DFT results

When hydroxylated m-HfO₂(001) (7.6 bridging OH nm⁻²) after exchange of 5.7 OH nm⁻² for Br (1.05 nm² cell) is calculated with r2SCAN+rVV10 (remark: from a provisional projection), the initial mean ICOHP of intact Hf–O backbonds, surface Hf later bonded to 1 added Br is -4.53 eV and the ICOHP_avg,after of retained Hf–O back bonds for surface Hf coordinated by 1 added Br is -4.96 eV.
We ran r2SCAN+rVV10 on the reaction C5H13O3Si* + H2O → C5H14O3Si + OH* at a full inhibitor layer of trimethoxy(propyl)silane (bound by Si(nPr)(OMe)3 + H* → SiC5H13O2* + CH4O; 2.0 per nm²) on amorphous TiO2 with 4.1 OH per nm² (1.46 nm² cell) (remark: one patch of a glass that a learned potential made; the reference surface relaxed to a lower form) and found that its partial charge of the reacting H atom at the transition state from Bader analysis is 0.63 e.
We ran DD-PBE0 on HSE06 geometries on a vacancy of Al in wurtzite AlN [P63mc] (charge -2, spin 1/2, about Cs symmetry, nucleus: N with 3 Al at 1.79 to 1.80 Å, 3.48 Å from the atom with the most spin, mean of 2 alike) and found that its ¹⁴N isotropic hyperfine coupling constant is 2.22 MHz, its dipolar hyperfine coupling T of ¹⁴N (A∥ = A_iso + 2T) is 1.68 MHz, its ¹⁴N nuclear quadrupole coupling constant is -0.52 MHz and its N↑ − N↓ in the atom's Voronoi cell is 0.031 electrons.
When an O atom (bonded to 3 In and 1 Ga at 1.95 to 2.39 Å) in amorphous In-Ga oxide (In:Ga = 1:1) (defect-free, quenched sample 2) is calculated with HSE06 on r2SCAN geometries (remark: such values missed their lab check; a learned potential made the glass), the ¹⁷O C_Q is 3.14 MHz.
When an M-phase (P21/c) ZrO₂ (010) film with 6 layers of metal ions and vacuum on both sides (with 3 H2O taken up on each face per 27 Å² cell) is calculated with r2SCAN+rVV10 (remark: not checked against measurements), the ECoN in cation layer 1 from the surface (mean of both sides) is 6.8, the ECoN in cation layer 2 from the surface (mean of both sides) is 6.7 and the ECoN in cation layer 3 from the surface (mean of both sides) is 6.7.
When rutile TiO2 with 2 Sc for Ti and 2 Cl for O in 8 formula units (lowest arrangement found, stress-free, space group Imma, the ideal rutile cell's axes a ≤ b, single domain at 0 K and fixed strain) is calculated with GGA-PBEsol (remark: the same calculation in r2SCAN+rVV10 missed its lab check; a very soft mode makes the permittivity uncertain along one axis; functionals disagree over twofold along one direction; its symmetry isn't settled; undoped rutile TiO2 comes out much too soft), the lowest eigenvalue of ε(0) is 60.4, the second-largest principal static dielectric constant is 256 and the maximum principal static relative permittivity is 1520.
When the reaction O-H* + Mo(PhEt)2 → O-Mo(PhEt)(PhEt·H)* (Mo(PhEt)2 = bis(ethylbenzene)molybdenum) at a full inhibitor layer of butylphosphonic acid (bound by BuPO3H2 + OH* → PC4H10O3* + H2O; 3.4 per nm²), less one molecule per cell, on a-SiO₂ with an OH site density of 4.1 sites/nm² (1.45 nm² cell) is calculated with r2SCAN+rVV10 (remark: not checked against measurements; a spectator ligand has slipped on or left its metal; one patch of a glass that a learned potential made; the slab has a lower form), the E(adsorbed products) − E(separated reactants) is 0.12 eV.
We ran r2SCAN ΔSCF on an O atom (neighbours Ga at 1.88 Å (which has 5 O), Ga at 1.92 Å (5 O), In at 2.29 Å (6 O); 2.6 Å from the defect) at interstitial H (charge -1; as H on metal; nearest metals Ga at 1.6 Å, Zn at 2.5 Å, Zn at 2.8 Å, Ga at 3.1 Å and Ga at 3.2 Å) in amorphous InGaZnO₄ cooled from the melt at 270 K/ps (remark: not checked against measurements; a learned potential made the glass; usually not the lowest form at this charge; without the cell's charged background, about 0.2 eV higher per unit of positive charge) and found that its O 1s BE shift vs. mean O BE of the defect-free film is 0.01 eV.